Computed values

When Cu interstitial at the (111) coherent twin boundary in cubic germanium (Fd-3m) (charge +1) is calculated with r2SCAN (VASP), the net atomic charge of Cu from Bader analysis, lowest-energy site in the fault is 0.1 e, the closest copper–germanium contact at the energetically preferred site inside the fault is 2.448 Å, the Bader charge of Cu far from the fault is 0.1 e and the minimum Cu–Ge distance far from the fault plane is 2.447 Å.